First-principles data

Formula	Space group	Method	Result
Pd5SnP	#123	DFT (r2SCAN)	Pd 4d partial density of states at the Fermi level per eV per Pd atom 0.32; Sn 5s partial density of states at the Fermi level per eV per Sn atom 0.051; Sn 5p partial density of states at the Fermi level per eV per Sn atom 0.58; P 3p partial density of states at the Fermi level per eV per P atom 0.43
Y2CrGaC	#123	DFT (r2SCAN)	Y 4d partial density of states at the Fermi level per eV per Y atom 0.59; Cr 3d partial density of states at the Fermi level per eV per Cr atom 0.47; Ga 4s partial density of states at the Fermi level per eV per Ga atom 0.019; Ga 4p partial density of states at the Fermi level per eV per Ga atom 0.35; C 2p partial density of states at the Fermi level per eV per C atom 0.12
Pd6Sn2As	P-62m	DFT (r2SCAN)	Pd 4d partial density of states at the Fermi level per eV per Pd atom 0.12; Sn 5s partial density of states at the Fermi level per eV per Sn atom 0.045; Sn 5p partial density of states at the Fermi level per eV per Sn atom 0.26; As 4s partial density of states at the Fermi level per eV per As atom 0.056; As 4p partial density of states at the Fermi level per eV per As atom 0.23
Mg2RuGe	#194	DFT (r2SCAN)	Ru 4d partial density of states at the Fermi level per eV per Ru atom 0.91; Ge 4s partial density of states at the Fermi level per eV per Ge atom 0.046; Ge 4p partial density of states at the Fermi level per eV per Ge atom 0.60
PrIrGe	#62	DFT (r2SCAN)	Pr 5d partial density of states at the Fermi level per eV per Pr atom 0.39; Ir 5d partial density of states at the Fermi level per eV per Ir atom 0.38; Ge 4s partial density of states at the Fermi level per eV per Ge atom 0.026; Ge 4p partial density of states at the Fermi level per eV per Ge atom 0.23
Rb2U2SnSe6	#12	r²SCAN+rVV10	U 6d partial density of states at the Fermi level per eV per U atom 0.059; U 5f partial density of states at the Fermi level per eV per U atom 0.92; Sn 5s partial density of states at the Fermi level per eV per Sn atom 0.008; Sn 5p partial density of states at the Fermi level per eV per Sn atom 0.003; Se 4p partial density of states at the Fermi level per eV per Se atom 0.043
CaLaCo	#63	DFT (r2SCAN)	Ca 3d partial density of states at the Fermi level per eV per Ca atom 0.63; La 5d partial density of states at the Fermi level per eV per La atom 0.66; La 4f partial density of states at the Fermi level per eV per La atom 0.054; Co 3d partial density of states at the Fermi level per eV per Co atom 0.34
LaPd4Au2	#139	DFT (r2SCAN)	La 5d partial density of states at the Fermi level per eV per La atom 0.40; La 4f partial density of states at the Fermi level per eV per La atom 0.045; Pd 4d partial density of states at the Fermi level per eV per Pd atom 0.22; Au 5d partial density of states at the Fermi level per eV per Au atom 0.12
NiIr2O6	#136	r²SCAN+U	Ni 3d partial density of states at the Fermi level per eV per Ni atom 0.18; Ir 5d partial density of states at the Fermi level per eV per Ir atom 0.55; O 2p partial density of states at the Fermi level per eV per O atom 0.21
TlCuCr4Se8	#216	DFT (r2SCAN)	Tl 6s partial density of states at the Fermi level per eV per Tl atom 0.015; Tl 6p partial density of states at the Fermi level per eV per Tl atom 0.012; Cu 3d partial density of states at the Fermi level per eV per Cu atom 0.14; Cr 3d partial density of states at the Fermi level per eV per Cr atom 0.027; Se 4p partial density of states at the Fermi level per eV per Se atom 0.076
BaAg4Sn6	#187	DFT (r2SCAN)	Ba 5d partial density of states at the Fermi level per eV per Ba atom 0.37; Ag 4d partial density of states at the Fermi level per eV per Ag atom 0.060; Sn 5s partial density of states at the Fermi level per eV per Sn atom 0.095; Sn 5p partial density of states at the Fermi level per eV per Sn atom 0.42
UB4	#127	DFT (r2SCAN)	U 6d partial density of states at the Fermi level per eV per U atom 0.034; U 5f partial density of states at the Fermi level per eV per U atom 0.48; B 2p partial density of states at the Fermi level per eV per B atom 0.012
CaCr2P2	#139	DFT (r2SCAN)	Ca 3d partial density of states at the Fermi level per eV per Ca atom 0.12; Cr 3d partial density of states at the Fermi level per eV per Cr atom 0.72; P 3p partial density of states at the Fermi level per eV per P atom 0.22
AgZn5Al4	C2/m	DFT (r2SCAN)	Ag 4d partial density of states at the Fermi level per eV per Ag atom 0.063; Zn 3d partial density of states at the Fermi level per eV per Zn atom 0.011; Al 3p partial density of states at the Fermi level per eV per Al atom 0.26
Ba2Cu3Au	#69	DFT (r2SCAN)	Ba 5d partial density of states at the Fermi level per eV per Ba atom 0.55; Cu 3d partial density of states at the Fermi level per eV per Cu atom 0.051; Au 5d partial density of states at the Fermi level per eV per Au atom 0.038
La6Zn2C	P21/c	DFT (r2SCAN)	La 5d partial density of states at the Fermi level per eV per La atom 0.82; La 4f partial density of states at the Fermi level per eV per La atom 0.079; Zn 3d partial density of states at the Fermi level per eV per Zn atom 0.011; C 2p partial density of states at the Fermi level per eV per C atom 0.19